Calculated properties

AcGaN [R-3m]; r2SCAN (remark: another defect is cheaper); lowest energy change on exchanging the positions of two dissimilar atoms: 5.78 eV